First-principles data

According to r2SCAN+rVV10, the etch step CF4(g) → CF2 (on 1 O) + 2 F (each on 1 Al), with the surface's O-Al formed, and O-Al parted (CF4 breaking its C-F bond) on bare α-Al2O3(0001) (1.37 nm² cell) has a q_Bader(O, reacting atom) at the TS of -1.62 e, a q_Bader(Al, reacting atom) at the TS of 2.59 e, a q_Bader(C, reacting atom) at the TS of 2.62 e and a q_Bader(F, reacting atom) at the TS of -0.85 e.